DFT results

crystal  space group  case  theory  remark  result
initially bare β-Si3N4(10-10), after adsorbing 6.8 HF per nm²  -  removal of one surface atom as SiF4(g), 1.32 nm² cell  r2SCAN+rVV10  not checked against measurements; a rebuilt layer, which a real surface needn't reach; an upper bound  removal energy (at the easiest site found, with any ligands taken from the surface) 5.65 eV
rocksalt CTi  -  Sn atom occupying a Ti lattice site (SnTi)  PBEsol  not checked against measurements  change in formation energy at a hydrostatic volume change of -1.5% 167 meV; change in formation energy at a hydrostatic volume change of +1.5% -163 meV; change in formation energy at -2% biaxial strain in the (001) plane 355 meV; change in formation energy at +2% biaxial strain in the (001) plane -332 meV; change in formation energy at -1% strain under uniaxial stress along [100] 71 meV; change in formation energy at +1% strain under uniaxial stress along [100] -69 meV
the gas-phase reaction Mg(NiPr2)2 → Mg(NiPr2) + NiPr2  -  -  a collision-limit estimate on r2SCAN-D4//PBE0-D3(BJ)  not checked against measurements  log10 of an upper bound on the high-pressure rate constant in s⁻¹ (200 °C) -10.5; log10 of an upper bound on the high-pressure rate constant in s⁻¹ (300 °C) -5.1; log10 of an upper bound on the high-pressure rate constant in s⁻¹ (400 °C) -1.2
AlRh  Pm-3m, no. 221  slip along [001] on the (110) plane, compressed by 3% perpendicular to the plane, with the work term for that constant stress included  LDA on r2SCAN geometries  not checked against measurements  unstable stacking fault energy (relaxed only along the normal) 1932 mJ/m²